First-principles data

According to HISS, a vacant Si site near the boundary between HfO₂ and a Si(001) substrate (4.6 Å into the Si from interface 2, the lower (001) face of Si against HfO2, at a site bonded to 4 Si, Fermi level at the VBM of Si, against Si) (remark: one site in one model; a nearby site is lower; a lower state of another sort isn't counted; the defect moves or rebonds away from this site; not converged with the cell's size; not checked against measurements) has an E_form(q = -1) of 5.05 eV.
At the r2SCAN on HSE06 geometries level, Bi on Zn's site in wurtzite ZnO (P63mc) (charge +2, spin 1/2, about C3v symmetry, nucleus: O with 4 Zn at 1.93 to 1.98 Å, 5.3 Å from the atom with the most spin, mean of 3 alike) shows an eQV_zz/h at the ¹⁷O nucleus of -0.40 MHz and a Voronoi spin population of the atom of 0.005 electrons.
According to HSE, an In-on-Hf substitution next to a Lu-on-Hf substitution in monoclinic hafnia (charge -1, spin 1/2, about C1 symmetry, nucleus: O with 2 Hf at 2.01 to 2.13 Å and 1 In at 2.11 Å, 2.85 Å from the atom with the most spin) (remark: this charge is never the stable one) has a principal component of A(¹⁷O) with the smallest absolute value of -0.68 MHz, a ¹⁷O principal hyperfine coupling constant (middle by magnitude) of -0.92 MHz, a ¹⁷O principal hyperfine coupling constant (largest in magnitude) of -17.4 MHz and an A_iso^core(¹⁷O) of 4.43 MHz.
According to HSE06+D3(BJ), an O dangling bond (backed by one Hf) with added H near the interface of amorphous HfO2 on monolayer MoS2 (2.0 Å into the amorphous HfO2 from interface 1) (remark: one site in one model) has a net spin moment, q = 0 of 0.00 μB.